Computed values

[DD-r²SCAN] AlAs, complex formed by O on the As site and an Al-site vacancy, lowest-energy structure taken separately for each charge (remark: the spin is unsure; not checked against measurements): P_min (q = 0), lowest principal value of the elastic dipole tensor Pij (P > 0 for expansion) = -20.8 eV, intermediate eigenvalue of the elastic dipole tensor in charge state 0 (positive for lattice expansion) = -19.9 eV, highest principal component of the elastic dipole tensor, P_max (charge state 0, positive for expansion of the host) = -3.0 eV